| compound | symmetry | case | functional | remark | result | experiment |
|---|---|---|---|---|---|---|
| NaTaO3 | R3c | - | hybrid DFT (HSE06) | - | calculated VBM–CBM gap 4.29 eV | NaTaO3 (phase not stated): band gap 4.0 eV (powder, NiO-loaded photocatalyst) |
| HfV₄C₂N₃ | R3m | pressurized to 8 GPa | DFT-PBE | - | average volume per atom 9.3 Å3/atom | - |
| alpha-cristobalite silicon(IV) oxide | P4₁2₁2 | - | revPBE | doubtful: it includes the strain energy of another functional's geometry | formation energy per atom -2.68 eV atom⁻¹ | formation enthalpy -909.5 kJ/mol, or -3.142 eV/atom (α-cristobalite, 298 K) |
| ZrZnP | P6̄2m | - | DFT-PBE | - | average volume per atom 16.2 Å3/atom | - |
| KSnI₂Br | P4/mmm | - | DFT-PBEsol | - | formation energy per atom -1.10 eV atom⁻¹ | - |
| In₃PAsSb | Imm2 | - | PET-MAD-S 1.6 (machine-learned potential) | - | average volume per atom 29.5 Å3/atom | - |
| SbB₅N₆ | P3m1 | - | MACE-MPA-0 (machine-learned potential) | - | average volume per atom 7.3 Å3/atom | - |
| Sr₂TiRuO₆ | P4/mbm | - | DFT-PBE | - | density 5.678 g/cc; mean NN distance 2.102 angstrom; length of lattice vector a 5.551 angstrom; unit-cell edge length c 7.977 angstrom | - |
| lead(II) zirconate | Amm2 | pressurized to 3 GPa | DFT-PBEsol | - | maximum first-shell bond length around zirconium 2.181 angstrom; dilatation ΔV/V -2.116 % | - |
| MnCoPt | I4mm | - | SevenNet-0 (machine-learned potential) | doubtful: it relaxed to a cell whose proportions differ from the given one's by over 8% | average volume per atom 13.3 Å3/atom | - |
| PbCdTe2 | R-3m | +0.75% biaxial strain in the (0001) plane | DFT (LDA) | doubtful | density of electronic states g(E) within roughly 0.2 eV on either side of the Fermi level 0.141 states/eV per atom | - |
| Ba3HfTi2O9 | Pmm2 | +1.6% biaxial strain in the (001) plane, other dimensions held | DFT (r2SCAN) | - | average in-plane normal stress (+ tensile, − compressive) 6.097 GPa | - |